The reaction [C6H4N3]* + Hf(NMe2)4 → NMe2* + [C6H4N3]Hf(NMe2)3 (Hf(NMe2)4 = tetrakis(dimethylamido)hafnium) at a full inhibitor layer of benzotriazole (bound by benzotriazole + OH* → C6H4N3* + H2O; 2.1 per nm²) on amorphous SiO2 with 4.1 OH/nm² (1.45 nm² cell) was studied in r²SCAN+rVV10 (remark: an unconfirmed saddle; one patch of a glass that a learned potential made; the slab has a lower form), where its Bader charge on the reacting Si atom in the transition state equals 3.28 e and its Bader charge on the reacting Hf atom in the transition state equals 2.45 e.